ordered Ga0.5Al0.5Se, Bi_Se center (next to 3 Ga) in a sheet, x_Bi = 25% by DFT-PBEsol (remark: doubtful) => E_vac − E_F 4.96 eV
In2AuCoSb2, (11-20) film, about 9 Å thick (on the ordered crystal's own axes), with Ag for the outermost In by DFT-r2SCAN (remark: doubtful) => E_vac − E_F 4.67 eV
Ag9Cu (P4/m), (101)-oriented surface, 10.1 Å thick film by DFT-PBEsol (remark: doubtful: the cell, or its vacuum, may be too small for this result) => E_vac − E_F 4.22 eV
Hf2Nb3C2N3 (C2/m), (100)-oriented surface, 18.4 Å thick film by DFT-r2SCAN => E_vac − E_F 4.61 eV
RhPt2Zn (R-3m), (11-20)-oriented surface, 9.6 Å thick film by r2SCAN+D3(BJ) => E_vac − E_F 4.74 eV
PtAl2 (platinum dialuminide), slab cut parallel to the (311) plane, approximately 7 Å thick by WC => E_vac − E_F 4.33 eV
Co2Pt3Cu (P4/mmm), (101)-oriented surface, 5.2 Å thick film by DFT-PBEsol => E_vac − E_F 5.21 eV
fcc elemental silver, (311)-oriented surface, 12.2 Å thick film by mBEEF => E_vac − E_F 4.21 eV [expt.: Ag (Fm-3m): work function 4.6 eV (electrode layer, UPS)]
FeCuAl (P4/nmm), (100)-oriented surface, 7.3 Å thick film by DFT-r2SCAN => E_vac − E_F 3.89 eV
epsilon-tantalum mononitride (P-62m), (10-10)-oriented surface, 7.5 Å thick film by DFT-PBEsol => E_vac − E_F 4.37 eV [expt.: TaN (phase not stated): work function 4.3 eV (film, approximate, gate metal)]
YScAs (P4/nmm), (101)-oriented surface, 14.4 Å thick film by DFT-HSE06 => E_vac − E_F 2.76 eV
Ba2Ca7 (P-31m), (10-11)-oriented surface, 10.1 Å thick film by DFT-r2SCAN => E_vac − E_F 2.44 eV
LaRhGe2 (Cmcm), (001)-oriented surface, 6.5 Å thick film by DFT-PBEsol => E_vac − E_F 3.96 eV
Sc5SnTe5 (C2/m), (010)-oriented surface, 8.7 Å thick film by DFT-PBEsol => E_vac − E_F 3.93 eV
BaIrAs2 (Cmcm), (001)-oriented surface, 4.5 Å thick film by DFT-HSE06 (remark: doubtful) => E_vac − E_F 2.86 eV
Zr8N3O2 (C2/m), (110) surface, 11.0 Å film by DFT-r2SCAN => E_vac − E_F 3.02 eV
Sc2BiSe (R-3m), (10-10)-oriented surface, 4.6 Å thick film by DFT-PBEsol => E_vac − E_F 4.08 eV
BaHg2 (Imma), (110)-oriented surface, 4.3 Å thick film by DFT-PBEsol => E_vac − E_F 2.73 eV
CaNiGa2 (Cmcm), (110)-oriented surface, 7.4 Å thick film by r2SCAN+SOC => E_vac − E_F 4.02 eV
TiMoSi4 (C2/m), (001)-oriented surface, 7.1 Å thick film by HSE03 => E_vac − E_F 4.35 eV
Y2NiZn, (110) film, about 10 Å thick, with Cu for the outermost Y by BEEF-vdW => E_vac − E_F 4.28 eV
FeAs4 (C2/m), (001)-oriented surface, 4.6 Å thick film by PBEsol+SOC => E_vac − E_F 4.67 eV
Co2Ag3Al3 (Cm), (010)-oriented surface, 7.2 Å thick film by HSE03 (remark: doubtful) => E_vac − E_F 4.00 eV
Hf3Se (I-4), (100)-oriented surface, 10.8 Å thick film by DFT-PBEsol => E_vac − E_F 3.46 eV
ordered Ta0.25Nb0.75Ru (P4/mmm), (110)-oriented surface, 10.7 Å thick film by HSE12s => E_vac − E_F 4.56 eV
Sc2Al3Ge2 (C2/m), (100) surface, 4.8 Å film by DFT-PBEsol => E_vac − E_F 4.09 eV
L21 TiPd2In, (110)-oriented surface, 4.5 Å thick film by DFT-r2SCAN => E_vac − E_F 4.28 eV
Ir4Co (I4/m), (110) surface, 4.2 Å film by DFT (LDA) => E_vac − E_F 4.86 eV
CoPdP (P4/nmm), (100) surface, 3.6 Å film by DFT-r2SCAN (remark: doubtful) => E_vac − E_F 4.80 eV
Ti3Nb2C2N3 (I4/mmm), (110)-oriented surface, 8.6 Å thick film by HSE12s => E_vac − E_F 2.98 eV
Ag2Al (C2/m), (100)-oriented surface, 14.8 Å thick film by DFT-r2SCAN => E_vac − E_F 4.17 eV
LaScPt2Zn (I-4m2), (100) surface, 6.1 Å film by DFT-HSE06 => E_vac − E_F 3.46 eV